According to r2SCAN, ScNiGa5 [P4/mmm] has an energy of the cheapest swap of two unlike atoms of 1.57 eV. At the r2SCAN level, Zr2GeTe [P6_3/mmc] shows a mean surface energy of the equilibrium shape of 1.20 J/m², a share of the equilibrium shape on its main form of face of 37.5 %, a flatness of the equilibrium shape of 1, an elongation of the equilibrium shape of 1.06, a sphericity of the equilibrium shape of 0.94 and a formation energy of a 5 nm particle of -0.796 eV per atom. At the r2SCAN level, Ca2CdAs2 (calcium cadmium arsenide) [Cmc2_1] shows a shear modulus of 30 GPa and a Young's modulus of 74 GPa. According to r2SCAN, the point defect V_Pt⁰ in Sc-Pt-Cd compound Sc5Pt6Cd [Immm] (Pt-rich) has a formation energy of 1.65 eV.